[hybrid DFT (HSE06)] ZnMnGa4S8 [#81]: Λ at κ_cum/κL = 0.5 (HSE06 phonon BTE, 300 K) = 148.3 nm, proportion of heat-carrying phonon scattering due to 4-phonon interactions at 300 K (Peierls-Boltzmann equation, HSE06 hybrid functional) = 8.3 %
[hybrid DFT (HSE06)] Tl2PbVO4 [#62]: Λ at κ_cum/κL = 0.5 (HSE06 phonon BTE, 300 K) = 4.5 nm, proportion of heat-carrying phonon scattering due to 4-phonon interactions at 300 K (Peierls-Boltzmann equation, HSE06 hybrid functional) = 21.9 %